formula, case, method, remark, result
"hydroxylated α-cristobalite SiO2(101) (single silanols, 4.9 OH/nm²)", "band of the O-H stretch of OH bonded to Hf and Zr (one mode per cell) at the reacting site after the step Hf-O-H* + ZrCl4 → Hf-O-ZrCl3* + HCl (earlier: HfCl4 binds at O-H and loses Cl as HCl, then H2O replaces the grafted group's Cl with OH, releasing HCl (three times)), lateral cell size 1.6 nm²", r²SCAN+rVV10, the product may have lower forms, mean length of the bonds involved in the stretch 0.963 Å; axial component of the bond's Cartesian interatomic force constant 49.4 eV/Å²
"Si(100)-(2×1), with one OH and one H on each dimer, and every OH on the same side of the row", "band of the Si-H stretch of SiH bonded to three Si (2 modes per cell) at the reacting site before the step O-H* + MoO2Cl2 → O-MoO2Cl* + HCl, 1.2 nm² cell", DFT (PBEsol), -, mean length of the bonds involved in the stretch 1.507 Å